[HSE06] trigonal Be3Al2C3 (P3m1): computed energy band gap = 1.56 eV
[r2SCAN+rVV10] Sc2Se3 (R-3c): net magnetization = 0.00 μB per atom
[r2SCAN+U] monoclinic Mn2TiO6 (P21): modulus of rigidity (G) = 112 GPa, tensile modulus = 282 GPa
[r2SCAN] orthorhombic MnInSi (Pnma): heat of formation = 0.04 eV per atom
[r2SCAN+U+rVV10] V2MoO7 (P21): V/N = 10.6 Å^3/atom
[r2SCAN+rVV10] Rb3SmSb2 (Pccm): heat of formation = -0.78 eV per atom
[r2SCAN] rhombohedral Ba7Gd3Y3PtTe12 (R3) (remark: the magnetic order is undecided): net magnetization = 0.27 μB per atom
[r2SCAN+rVV10] monoclinic HgGaTeSeI (Cm): net magnetization = 0.00 μB per atom
[r2SCAN] orthorhombic Ti7Co6Cu2Sb8 (Imm2): volumetric mass density = 7.34 g/cm^3, E_compound − E_competing phases = 40 meV per atom, atomization energy per atom = 4.39 eV per atom
[r2SCAN+U] triclinic TiTaO3 (P-1): heat of formation = -2.88 eV per atom
[r2SCAN+U] InCr2W2O3F9 (R32), (11-20) surface (remark: may be polar): surface energy σ = 1.08 J m⁻²
[r2SCAN+rVV10] monoclinic CoPt2IrTe6 (P2/m): heat of formation = -0.34 eV per atom
[MS2] tetragonal HfTaNb2S2 (P4mm): incompressibility = 83 GPa
[r2SCAN] ScInS2 (P63/mmc): computed energy band gap = 0.67 eV
[r2SCAN] monoclinic YAuRu2O6 (Cm) (remark: the magnetic order is undecided): net magnetization = 0.07 μB per atom
[r2SCAN+rVV10] Rb7TlGe7SiTe12 (R3): heat of formation = -0.49 eV per atom
[r2SCAN] tetragonal Nb2V5BeSiB4 (P4/mcc): incompressibility = 235 GPa
[HSE06] tetragonal Mn2SiO6 (P42/mnm): net magnetization = 0.00 μB per atom
[r2SCAN+rVV10] AlGeSe (P2/m): heat of formation = -0.55 eV per atom
[r2SCAN] orthorhombic CoPd5Ge3 (Pmm2): maximum atomic magnetic moment μ_max = 1.87 Bohr magnetons, magnetization = 0.00 T, magnitude of the spin polarization at the Fermi level = 0.00 %, energy change from FM to the most stable non-FM ordering = -5 meV per magnetic atom
[r2SCAN] Pd2AuGaO5 (P-1): V/N = 13.0 Å^3/atom
[r2SCAN] Co3O2F4 (P21): net magnetization = 0.00 μB per atom
[r2SCAN] monoclinic Ba9B60O20 (C2): net magnetization = 0.00 μB per atom
[PBEsol] Sc2Mn3Fe (P63/mmc): heat of formation = -0.16 eV per atom
[r2SCAN] MnPdZn (P4/mmm), (201) surface: surface energy σ = 1.49 J m⁻²
[r2SCAN] rhombohedral Fe2WO6 (R3m): heat of formation = -1.83 eV per atom
[r2SCAN+rVV10] monoclinic In2BiSb (001) surface (P2/m): surface energy σ = 0.35 J m⁻²
[r2SCAN] tetragonal TaNb7Mn16Sn8 (I4mm): maximum atomic magnetic moment μ_max = 3.56 Bohr magnetons, magnetization = 0.95 T, magnitude of the spin polarization at the Fermi level = 6 %, energy change from FM to the most stable non-FM ordering = 117 meV per magnetic atom
[r2SCAN+U] monoclinic BiFeO3 (Pc): volumetric mass density = 7.66 g/cm^3, E_compound − E_competing phases = 7 meV per atom [measured: BiFeO3 (rhombohedral R3c): density 8.33 g/cm³ (powder, X-ray density, XRD Rietveld)]
[r2SCAN+DMFT at 600 K with a fixed double counting, paramagnetic] hexagonal Ru7B3 (P63mc): PM-state E_gap (DMFT) = 0.0 eV, mass enhancement m*/m from DFT+DMFT = 1.17, DMFT Sommerfeld coefficient Cel/T per formula unit = 25.0 mJ/(mol K²), maximum DMFT instantaneous local moment √⟨m_z²⟩ = 1.55 Bohr magnetons, largest screened local moment along one axis from paramagnetic DMFT = 0.13 Bohr magnetons [measured: band gap 0 eV (a metal, no gap)]
[r2SCAN+rVV10] trigonal Ga2CrTe4 (P-3m1) (remark: the magnetic order is undecided): net magnetization = 0.53 μB per atom
[r2SCAN+U] Mg11V5O16 (R-3m): energy lowering from the most stable collinear to a spiral spin structure = 21.1 meV per magnetic atom, spin-spiral wavelength λ = 9 Å, spin-spiral turn angle between the closest neighbors that turn, measured from collinear alignment = 60 deg, spin-spiral rotation angle per unit length = 402 ° per nm